Pd3NiCo4 in R-3m was studied in AM05 (remark: doubtful: it includes the strain energy of another functional's geometry), where its formation energy from the elements equals 0.11 eV atom⁻¹.
Ba2FeNbO6 in Fm-3m was studied in DFT-LDA (remark: doubtful: it includes the strain energy of another functional's geometry), where its formation energy from the elements equals -2.84 eV atom⁻¹.
Cu2AgRu in P2/m was studied in DFT-LDA, where its formation energy from the elements equals 0.37 eV atom⁻¹.
Within vdW-DF-cx, C16H8O3 in P2_12_12_1 (remark: doubtful: it includes the strain energy of another functional's geometry) is found to have a formation energy from the elements of -0.05 eV atom⁻¹.
In6ZnBa in P4/mmm was studied in DFT-LDA (remark: doubtful: it includes the strain energy of another functional's geometry), where its formation energy from the elements equals -0.25 eV atom⁻¹.
IrHf5 in C2/m was studied in rev-vdW-DF2 (remark: doubtful: it includes the strain energy of another functional's geometry), where its formation energy from the elements equals -0.31 eV atom⁻¹.
TaCrMg2N4 in P2/m was studied in r2SCAN meta-GGA, where its formation energy from the elements equals -1.24 eV atom⁻¹.
SrHOBr in P6_3mc was studied in mBEEF (remark: doubtful: it includes the strain energy of another functional's geometry), where its formation energy from the elements equals -2.25 eV atom⁻¹.
Within r2SCAN meta-GGA, Al2Hf2C3 in C2/m is found to have a formation energy from the elements of -0.54 eV atom⁻¹.
Within SOGGA, MgCdO2 in P4/nmm is found to have a formation energy from the elements of -1.80 eV atom⁻¹.
InCuBe2Te4 in I-42m was studied in r2SCAN meta-GGA, where its formation energy from the elements equals -0.38 eV atom⁻¹.
PtCo5Al6 in Cmmm was studied in PET-OMat-S (machine-learned potential), where its formation energy from the elements equals -0.65 eV atom⁻¹.